DFT results

K3PrO3 in C2/m by DFT (r2SCAN) => formation energy per atom -1.98 eV per atom
MgFe2F6 in Cmmm by r²SCAN+U => formation energy per atom -2.96 eV per atom
antiperovskite Sm3InN by DFT (r2SCAN) => formation energy per atom -1.10 eV per atom
Cu4Mn5F18 in P2_1/c by DFT (r2SCAN) => formation energy per atom -2.43 eV per atom
LaNi3Mn4O12 in Im-3 by DFT (r2SCAN) => formation energy per atom -1.98 eV per atom
RbAsF6 in Fm-3m by PBE0 => formation energy per atom -2.56 eV per atom
K2Ni(OH)6 in R-3 by DFT-PBE => formation energy per atom -1.11 eV per atom
Rb3Mn2Cl7 in I4/mmm by DFT-PBE => formation energy per atom -1.59 eV per atom